Calculated properties

According to r2SCAN, orthorhombic MgZr [Pmmn] has a density of states at the Fermi level of 0.69 per eV per atom.
According to HSE06, LiAc3Fe2O9 [P-3m1] has a max abs(m) in Fe atomic spheres of 3.40 Bohr magnetons.
At the r2SCAN+rVV10 level, orthorhombic Rb₃TaS₄ [Pnma] shows a Ta-site Vzz of -3.60 ×10²¹ V/m², an EFG asymmetry parameter η at the Ta site of 0.59, a size of the Ta NMR quadrupolar coupling CQ of 276 MHz and a highest NQR transition frequency for Ta of 57.0 MHz.
According to r2SCAN, tetragonal Sc₄NiBi₂ [I4/mcm] has a Drude plasma frequency of 0.46 eV, a Fermi velocity vF (rms) of 1.45 ×10⁵ m/s, a ρλ of 446 ×10⁻¹⁶ Ω m², a lowest plasma frequency ωp of 0.42 eV, a Drude plasma energy (maximum over directions) of 0.52 eV and a ρλ along the most favorable axis of 265 ×10⁻¹⁶ Ω m².